gaseous InBr3(CO)⁻, doublet, in loosely held pieces, anion of: tribromo(carbonyl)indium by ωB97X-D3(BJ) → distance between the closest pair of indium and bromine atoms 2.570 Å, distance between In and C 3.782 Å
gaseous InBr3(thf)⁺, doublet, cation of: tribromo(tetrahydrofuran)indium by ωB97X-D3(BJ) → shortest In–Br bond length (central atom to ligand) 2.381 Å, max. central atom-ligand distance d(In-Br) 2.523 Å, distance between In and O 2.118 Å, smallest angle between two In–Br bonds at the same In atom 71 degrees, largest angle subtended at In by two Br atoms 133 degrees, minimum bond angle θ(Br–In–O) 102 degrees
gaseous InBr3(OMe2), name: tribromo(dimethyl ether)indium by ωB97X-D3(BJ) → shortest In–Br bond length (central atom to ligand) 2.442 Å, max. central atom-ligand distance d(In-Br) 2.453 Å, distance between In and O 2.250 Å, smallest angle between two In–Br bonds at the same In atom 117 degrees, largest angle subtended at In by two Br atoms 120 degrees, minimum bond angle θ(Br–In–O) 95 degrees
gaseous InBr3(py)⁺, doublet, cation of: tribromo(pyridine)indium by ωB97X-D3(BJ) → shortest In–Br bond length (central atom to ligand) 2.389 Å, max. central atom-ligand distance d(In-Br) 2.535 Å, distance between In and N 2.161 Å, smallest angle between two In–Br bonds at the same In atom 70 degrees, largest angle subtended at In by two Br atoms 129 degrees, minimum bond angle θ(Br–In–N) 105 degrees